First-principles data

Calculations on Mg2VCo5B2 in P4/mbm with r2SCAN yield a nearest neighbours (Co–B) of 2.04 Å, a nearest neighbours (V–Co) of 2.41 Å and a nearest neighbours (Mg–B) of 2.49 Å.
Calculations on the 193Ir Mössbauer parameters of CrIr in Cmmm, no. 65 with r2SCAN yield an isomer shift against Ir metal (Ir) of 0.97 mm/s.